Simulation summary

Q: What does r2SCAN meta-GGA give for an O atom (bonded to 1 In, 1 Ga and 2 Zn; to 2 Ga and 1 Zn without the defect; 3.82 Å from the defect) at interstitial H (charge -1; as a hydroxyl; nearest metals Ga at 2.4 Å, In at 2.7 Å, In at 2.8 Å, Ga at 3.1 Å and Zn at 3.4 Å) in amorphous indium gallium zinc oxide with an atomic ratio of In:Ga:Zn = 1:3:2 (remark: such values missed their lab check; a learned potential made the glass; metals trap two of the electrons, and in HSE06 such forms are almost never as stable as charge +1)?
A: The quadrupole coupling C_Q of ¹⁷O is 1.96 MHz and the field-gradient asymmetry η is 0.81.

Q: What does r2SCAN+rVV10 give for BCl3 adsorbed on fluorinated monoclinic ZrO2(-111), with 18.0 F per nm² (coverage 0.75 per nm², intact) (remark: the surface is metastable, as it has a lower form; a bond of the surface opens)?
A: The net Bader charge on the adsorbate is 0.20 e and the vacuum level shift on adsorption is -0.12 eV.

Task: estimate the r2SCAN+rVV10 result for w-AlN ((0001) film at 0% biaxial strain, single domain) (remark: not checked against measurements).
Answer: piezoelectric constant e33 1.51 C/m², piezoelectric constant e31 -0.60 C/m², piezoelectric constant e15 -0.32 C/m² and piezoelectric constant e31,f of a clamped film -1.02 C/m²

Task: estimate the HSE06 hybrid DFT result for a Zn substitutional on Ga in monoclinic Ga2O3 (charge +1, spin 1, on the Ga site with 4 O at a mean 1.84 Å, about Cs symmetry, nucleus: Ga with 4 O at 1.82 to 1.87 Å, 3.22 Å from the atom with the most spin, mean of 2 alike).
Answer: quadrupole coupling eQVzz/h of ⁶⁹Ga 20.9 MHz, field-gradient asymmetry η 0.81, net spin on the atom (in its Voronoi cell) -0.003 electrons, net s spin on the atom (in its PAW sphere) -0.002 electrons, net p spin on the atom (in its PAW sphere) -0.003 electrons and net d spin on the atom (in its PAW sphere) 0.001 electrons

Task: estimate the r2SCAN ΔSCF result for an O atom (neighbours Zn at 1.80 Å (which has 3 O), Zn at 1.84 Å (3 O), In at 2.13 Å (6 O); 3.55 Å from the defect) at an O vacancy holding one H (charge +1; as H on metal; the missing O was bonded to 2 In and 1 Zn; nearest metals In at 1.7 Å, In at 2.4 Å, Ga at 3.1 Å, Zn at 3.3 Å and In at 3.6 Å) in low-density amorphous InGaZnO4 (4.75 g/cm³) (remark: not checked against measurements; a learned potential made the glass; without the cell's charged background, about 0.2 eV higher per unit of positive charge).
Answer: core-level O 1s binding-energy shift (relative to its element's mean in the defect-free film) 0.11 eV

Q: What does r2SCAN+rVV10 give for the reaction RuO4 → RuO3* + O* at a full inhibitor layer of ethanethiol (bound by EtSH → C2H5S* + ½ H2; 5.0 per nm²), less one molecule per cell, on pristine TiN(100) (1.78 nm² cell) (remark: its electronic state is in doubt; other bonds change too; the inhibitors move aside, over an unknown barrier)?
A: The reacting Ru-O distance at the transition state is 2.40 Å, the reacting Ru-Ti distance at the transition state is 3.11 Å and the reacting O-Ti distance at the transition state is 2.04 Å.

Q: What does GGA-PBEsol give for a two-dimensional CuInP2S6 monolayer of the CuInP2S6 type (at -2% biaxial strain, uniform polarization reversal at fixed lattice) (remark: not checked against measurements)?
A: The switching barrier is 163.53 meV per 10-atom cell.

Q: What does PBE0-D3(BJ)//ωB97X-D3(BJ) give for the gas-phase dissociative ionization e⁻ + SnCl2(OEt) → SnCl(OEt)⁺ + Cl + 2 e⁻ (remark: not checked against measurements)?
A: The thermochemical threshold energy at 0 K is 10.93 eV.

Task: estimate the r2SCAN+rVV10//rev-vdW-DF2 result for RhCp(CO)2 adsorbed on Rh(111) precovered with 3.8 NH per nm² (1.57 nm² cell) (remark: the same calculation in rev-vdW-DF2 missed its lab check on clean surfaces; the slab's lower magnetic state isn't used).
Answer: adsorption energy (negative if bound) -3.35 eV

Task: estimate the ωB97M-V/SMD//B3LYP-D4 result for the intermediate in the aqueous cleavage of the Sn-O bond of Sn(OH)3-OZn(OH)(H2O)2 (a cluster model of an oxide of In, Ga, Zn or Sn, such as IGZO or ITO) by F⁻ (3 further explicit waters, etchant at 1 mol/L, a path on which the metal first binds the new group; at this point: with the bond whole and a new group other than water on the metal).
Answer: Sn-O Wiberg bond order (bond to the leaving group) 0.43, intrinsic atomic orbital charge on the central Sn 1.95 e, intrinsic atomic orbital charge on the leaving O -1.00 e and Sn-F Wiberg bond order (new bond) 0.43

Task: estimate the r2SCAN meta-GGA result for an O atom (bonded to 2 Ti at 2.02 to 2.19 Å and 2 Zr at 2.14 to 2.23 Å; 1.6 Å into the orthorhombic Hf0.5Zr0.5O2 from the electrode's outer plane that the polarization points away from) in a stack of o-phase Hf0.5Zr0.5O2 MIM stack (TiN(111) electrodes, O excess of 5.6 atoms nm⁻²) (remark: one small model of the interface; the oxide has a head-to-head domain wall).
Answer: Bader charge of O (ground state) -1.35 e and gain of electrons on the atom with a core hole (in the bands within about 1 eV of the Fermi level) -0.01

Q: What does RPBE on PBEsol geometries give for zinc replacing copper at the 60-degree (1/2)⟨110⟩ dislocation in Cu in Fm-3m, no. 225 (Burgers vector 1/2⟨110⟩, line along ⟨110⟩, glide plane (111), one defect per 7.6 Å of line) (remark: the same calculation in r2SCAN missed its lab check)?
A: The binding energy to the dislocation (positive if they attract) is 0.06 eV.